Computed values

1. H-terminated Si(100)-(2×1) with one H per dimer atom, reaction Si-H* + ZrCl4 → Si-Cl* + ZrHCl3 (ligand's swap with surface hydrogen), in-plane supercell area of 1.18 nm²: transition-state theory on rev-vdW-DF2//r²SCAN+rVV10 (remark: not checked against measurements; the products lie above the transition state) log10 of the rate of crossing the barrier in s⁻¹ (from the gas at 1 Torr, per free site, 100 °C) -7.9, log10 of the rate of crossing the barrier in s⁻¹ (from the gas at 1 Torr, per free site, 200 °C) -6.0, log10 of the rate of crossing the barrier in s⁻¹ (from the gas at 1 Torr, per free site, 300 °C) -4.8, log10 of the rate of crossing the barrier in s⁻¹ (from the gas at 1 Torr, per free site, 400 °C) -4.0, log10 of the rate constant of crossing the barrier in s⁻¹ (from the adsorbed state, 100 °C) -2.0, log10 of the rate constant of crossing the barrier in s⁻¹ (from the adsorbed state, 200 °C) 0.9
2. TaNCl adsorbed on (10$\bar{1}$1)-oriented ε-TaN terminated by nitrogen atoms: rev-vdW-DF2 net Bader charge on the adsorbate 0.04 e, work function change on adsorption (one adsorbate per 1.12 nm²) 0.36 eV, highest harmonic wavenumber of the adsorbate 682 cm-1
3. CH$_3$NCH$_2$ on Al/Rh-terminated RhAl(110): detailed balance with unit sticking on r²SCAN+rVV10//rev-vdW-DF2 (remark: the same calculation in rev-vdW-DF2 missed its lab check on binding energies) log10 of the desorption rate constant in s⁻¹ (200 °C) 3.0, log10 of the desorption rate constant in s⁻¹ (300 °C) 5.6, log10 of the desorption rate constant in s⁻¹ (400 °C) 7.4
4. reaction Cu(hfac)(vtms)* → Cu(vtms)* + hfac* on Cu(111), hfac: hexafluoroacetylacetonate, vtms: vinyltrimethylsilane, SiC5H12: harmonic transition-state theory on optB88-vdW//rev-vdW-DF2 (remark: the same calculation in rev-vdW-DF2 missed its lab check on barriers; a lower minimum than the products' lies just after the saddle) log10 of the backward rate constant in s⁻¹ (300 °C, per site at unit coverages) 13.1
5. gas-phase ion-pair formation e⁻ + SiMe(SiH3) → Si(SiH3)⁺ + CH3⁻ + e⁻: B2GP-PLYP-D3(BJ)//ωB97X-D3(BJ) (remark: not checked against measurements) thermochemical threshold energy at 0 K 10.62 eV
6. gas-phase ion-pair formation e⁻ + BMe2(OCH2CF3) → BMe2⁺ + OCH2CF3⁻ + e⁻: PBE0-D3(BJ)//ωB97X-D3(BJ) (remark: not checked against measurements) thermochemical threshold energy at 0 K 9.40 eV
7. amorphous Si3N4 with 4.3 NH2 and 4.3 NH per nm², RuO4 adsorbed on a full inhibitor layer of trichloro(propyl)silane (bound by Si(nPr)Cl3 + H* → SiC3H7Cl2* + HCl; 2.6 per nm²), less one molecule per cell,, 1.16 nm² cell, gas at 10 Pa: transition-state theory on optB88-vdW//r²SCAN+rVV10 (remark: not checked against measurements; one patch of a glass that a learned potential made; the slab has a lower form; with estimated vibrations) log10 of the equilibrium fractional coverage by the intact molecule, ignoring reactions (250 °C) -6.3
8. dehydrated amorphous SiO$_2$ surface exposing strained silicon atoms and bearing 1.4 free OH groups per square nanometer, surface Si atom (bonded to 3 O, and to Cl of the adsorbate; 1.5 Å below the adsorbate-free surface's top heavy atom) beside reacted Si2Cl6 (split into Cl5Si2 (on O) and Cl (on Si)), 0.69 nm⁻² coverage: r²SCAN+rVV10 (remark: one small patch, and a learned potential made the glass; the surface is metastable, as it has a lower form; other products may be lower) shortest bond length Si-O 1.61 Å, longest bond length Si-O 1.62 Å, bond length Si-Cl (to the adsorbate) 2.03 Å
9. gaseous WPhF5, name: pentafluoro(phenyl)tungsten: ωB97X-D3(BJ) zero-point energy 2.815 eV
10. amorphous TiO$_2$ with 4.1 OH/nm², HfI4 adsorbed, A = 1.46 nm² per cell: r²SCAN+rVV10 (remark: one patch of a glass that a learned potential made) change in the cell's dipole moment on adsorption (positive if its positive end points outward) -0.70 e Å, zero-point correction to the adsorption energy 0.05 eV, harmonic entropy of adsorption (250 °C, 1 bar) -208 J/(mol K)
11. amorphous ternary oxide containing gallium and zinc in a mole ratio of 5 to 1, Ga atom (bonded to 4 O; 2.39 Å from the defect) at an O vacancy (charge +2; the missing O was bonded to 3 Ga and 1 Zn; nearest metals Ga at 1.9 Å, Zn at 2.4 Å, Ga at 2.4 Å, Ga at 2.5 Å and Ga at 3.2 Å): HSE06 on r²SCAN geometries (remark: such values missed their lab check; a learned potential made the glass) quadrupole coupling C_Q of ⁷¹Ga -13.8 MHz
12. AlN(10$\bar{1}$0) surface terminated by one NH$_2$ per top-layer Al and one H per top-layer N, reaction N-H* + MgCp2 → N-Mg(C5H5)* + CpH (first ligand exchange), A = 0.93 nm² per surface cell: HSE06-D3(BJ)//r²SCAN+rVV10 (remark: not checked against measurements) adsorption energy before reaction (negative if bound) -1.33 eV, reaction energy (from the separated reactants to the separated products) 0.03 eV, reaction energy (from the separated reactants to the separated products, at the best site found) -0.42 eV, reaction energy (from the separated reactants to the adsorbed products, before desorption) -0.45 eV, desorption energy of the gaseous product 0.48 eV
13. Al3Sc [Pm-3m], Ni on Sc's site at the coherent twin boundary on (111), a mirror twin: r²SCAN (VASP) (remark: not checked against measurements; the reference site may not be converged; a lower structure may be missing) segregation energy (on the site nearest the fault plane, negative if bound) -0.158 eV, segregation energy (on the lowest site near the fault, negative if bound) -0.197 eV, change in the fault energy per 1% of sites (of the Sc sites, estimated for a dilute random solution) -2.6 mJ/m²
14. amorphous-phase HfF$_4$, ligand transfer F* + SiCl2(CH3)2 → Cl* + SiFCl(CH3)2, which hands Cl to a top Hf atom (originally bonded to 6 F), surface area of 1.39 nm² per cell: ωB97M-V//r²SCAN+rVV10 (remark: not checked against measurements; one site of one small amorphous model) adsorption energy before reaction (negative if bound) -0.76 eV, reaction energy (from the separated reactants to the separated products) -0.28 eV, reaction energy (from the separated reactants to the adsorbed products, before desorption) -1.06 eV, desorption energy of the gaseous product 0.78 eV
15. SiO2 on Si(001) under 1.5% biaxial tension, Si dangling bond (backed by three Si, a model of the Pb1 centre) near the interface, 1.1 Å from interface 1 on the Si side: r²SCAN (remark: one site in one model; the same calculation in HSE06 failed its lab check) effective correlation energy U (charge 0) 1.01 eV
16. layered hexagonal (held flat) ZnO with uncompensated vacancies on 4.17% of the O sites, relaxed lattice, Zn$_{48}$O$_{46}$ simulation cell: PBEsol (remark: not checked against measurements) energy relative to the wurtzite phase 128.9 meV per formula unit
17. *N(CH$_3$)$_2$ + *O → *CH$_3$NCH$_2$ + *OH on Mo(110): r²SCAN+rVV10//rev-vdW-DF2 (remark: not checked against measurements) reaction energy (each species adsorbed separately) 0.26 eV
18. substitutional Cu at the Ru site 0.2 Å below the Ru/Si-terminated (110) surface of CsCl-type RuSi: BEEF-vdW on rescaled rev-vdW-DF2 geometries (remark: the same calculation in rev-vdW-DF2 missed its lab check on pure metals) substitution energy (Cu taken from solid Cu, Ru returned to solid Ru) 1.06 eV, segregation energy (from the like site 4.2 Å deep, negative if this site is favored) -1.22 eV
19. Si–C scission (cluster: Si(CH$_3$)$_3$-CH$_3$, model for: low-k OSG, etchant: aq. HF$_2$⁻), reactants plus 3 explicit H2O, etchant conc. 1 M, direct non-adduct route: LC-ωPBE-D3(BJ)/SMD//B3LYP-D4 (remark: this method missed its lab check) Gibbs energy of the reactant complex relative to the separated reactants (25 °C) 31.3 kJ/mol, Gibbs energy of the transition state relative to the separated reactants (Si-F forms, Si-C breaks and H transfer, 25 °C) 185.4 kJ/mol, Gibbs energy of the product complex relative to the separated reactants (25 °C) -60.9 kJ/mol
20. bare ruthenium(0001), (cyclopentadienyl)trimethoxohafnium adsorbed, A = 1.01 nm² per cell: transition-state theory on rev-vdW-DF2//r²SCAN+rVV10 (remark: this method missed its lab check on desorption) Arrhenius activation energy of molecular desorption (250 °C) 2.32 eV, log10 of the rate constant of molecular desorption in s⁻¹ (150 °C) -4.7, log10 of the rate constant of molecular desorption in s⁻¹ (250 °C) 0.6, log10 of the rate constant of molecular desorption in s⁻¹ (350 °C) 4.2, log10 of the rate constant of molecular desorption in s⁻¹ (450 °C) 6.7
21. hydroxylated α-Al$_2$O$_3$(0001) (15.3 bridging OH/nm²), band of the antisymmetric deformation of SiH3 bonded to O (2 modes per cell) at the reacting site after the step O-H* + SiH3(NSi2H6) → O-SiH3* + disilazane, in-plane cell area of 1.4 nm²: PBEsol (remark: not checked against measurements; the product may have lower forms) infrared intensity (per cell, field normal to the surface) 1.4 km/mol
22. wurtzite Al$_{0.75}$Sc$_{0.25}$N doped with 16.7% Y on the cation sites, (0001) film, ε$_{xx}$ = ε$_{yy}$ = +3%, single SQS cell (Al$_{28}$Sc$_{12}$Y$_8$N$_{48}$), single ferroelectric domain: PBEsol (remark: not checked against measurements) piezoelectric constant e33 3.90 C/m², piezoelectric constant e31 -0.79 C/m², piezoelectric constant e15 -0.12 C/m², piezoelectric constant e31,f of a clamped film -4.65 C/m²
23. HfCl4 adsorbed on bare rutile SnO2(110), coverage 0.78 per nm², intact: HSE06-D3//r²SCAN+rVV10 (remark: not checked against measurements; partly dissociated, with a bond stretched by over 18%; depends on the slab's thickness; at best metastable, as a reacted form is lower in r2SCAN+rVV10) adsorption energy (negative if bound) -3.46 eV
24. zinc blende boron nitride, $\mathrm{Y_{B}}$ center, neutral charge state, defect density 1×10²⁰ cm⁻³: PBEsol (partly with r²SCAN force constants) + T-matrix and Boltzmann transport (remark: the same calculation in r2SCAN missed its lab check; from a small supercell, whose images affect the defect strongly) mean phonon-defect scattering rate from the mass change alone (3 THz) 1.3 ns⁻¹, mean phonon-defect scattering rate from the mass change alone (4 THz) 5.5 ns⁻¹, mean phonon-defect scattering rate from the mass change alone (6 THz) 110 ns⁻¹, mean phonon-defect scattering rate from the mass change alone (8 THz) 550 ns⁻¹, mean phonon-defect scattering rate from the mass change alone (12 THz) 79 ns⁻¹, mean phonon-defect scattering rate from the mass change alone (16 THz) 64 ns⁻¹